First-principles data

When HfGeTe (P4/nmm) is calculated with DFT-r2SCAN, the formation energy is -0.73 eV per atom. When U3Na2S8 (C2/m, #12) is calculated with r2SCAN+rVV10, the formation energy is -1.55 eV per atom. When V2Zn3 (I4/mmm) is calculated with DFT-r2SCAN, the formation energy is -0.13 eV per atom. When PtYGe (Imm2, #44) is calculated with DFT-r2SCAN, the formation energy is -1.24 eV per atom. We ran DFT-r2SCAN on Rh6HfSb (P4/mmm, #123) and found that its formation energy is -0.53 eV per atom. When Cr5S8 (C2/m, #12) is calculated with DFT-r2SCAN, the formation energy is -0.97 eV per atom. When NbTaTi (P3m1, #156) is calculated with DFT-r2SCAN, the formation energy is 0.03 eV per atom. When SnYF7 (P2_1, #4) is calculated with DFT-r2SCAN, the formation energy is -3.51 eV per atom. We ran r2SCAN+U on CuPbF5 (P-1, #2) and found that its formation energy is -2.04 eV per atom. We ran r2SCAN+rVV10 on hatchite (PbAgTlAs2S5) and found that its formation energy is -0.35 eV per atom. We ran r2SCAN+rVV10 on CuLa6Te5 (C2/m, #12) and found that its formation energy is -1.54 eV per atom. When Pb2KF5 (Cmcm, #63) is calculated with DFT-r2SCAN, the formation energy is -2.58 eV per atom. We ran DFT-r2SCAN on In3PtNa4O8 (C2/m, #12) and found that its formation energy is -1.64 eV per atom. When Sn3Ba2 (Cmce, #64) is calculated with DFT-r2SCAN, the formation energy is -0.67 eV per atom. We ran DFT-r2SCAN on Zn5Pd2Ca (Immm, #71) and found that its formation energy is -0.38 eV per atom. We ran DFT-r2SCAN on Sr6Ca2Mg (P42/mnm) and found that its formation energy is 0.03 eV per atom. We ran DFT-r2SCAN on Mg2CuZn (Cmcm) and found that its formation energy is -0.13 eV per atom. When In4Zn3AgLa2 (P-4m2, #115) is calculated with DFT-r2SCAN, the formation energy is -0.46 eV per atom. When Hf5MoN6 (C2/m) is calculated with DFT-r2SCAN, the formation energy is -1.64 eV per atom. We ran DFT-r2SCAN on SnGa3Zn (P2_1/m, #11) and found that its formation energy is 0.10 eV per atom. When PuInO4 (Cmmm, #65) is calculated with DFT-r2SCAN, the formation energy is -2.50 eV per atom. When AlGaIr2Fe2Zr2 (P-4m2, #115) is calculated with DFT-r2SCAN, the formation energy is -0.59 eV per atom. We ran DFT-r2SCAN on Ni4MnY2Ge3 (P-4m2, #115) and found that its formation energy is -0.64 eV per atom. When C10H12MnN2O6 (C2/c) is calculated with r2SCAN+rVV10, the formation energy is -0.57 eV per atom. We ran DFT-r2SCAN on Ag7Mg (Fm-3m, #225) and found that its formation energy is -0.05 eV per atom. We ran DFT-r2SCAN on Al12Rh4Eu3 (P6_3/mmc, #194) and found that its formation energy is -0.79 eV per atom. We ran DFT-r2SCAN on PtNaIO6 (P-31c, #163) and found that its formation energy is -0.76 eV per atom. We ran DFT-r2SCAN on Ir5Ni24 (I-43m, #217) and found that its formation energy is 0.07 eV per atom. When La3Ni2Ru (P4/mmm) is calculated with DFT-r2SCAN, the formation energy is -0.17 eV per atom. We ran r2SCAN+U on FeMn3KO8 (Cm, #8) and found that its formation energy is -1.91 eV per atom. We ran DFT-r2SCAN on ZrSb (Cmcm, #63) and found that its formation energy is -0.81 eV per atom. When In2Ba3Si4 (C2/m, #12) is calculated with DFT-r2SCAN, the formation energy is -0.42 eV per atom.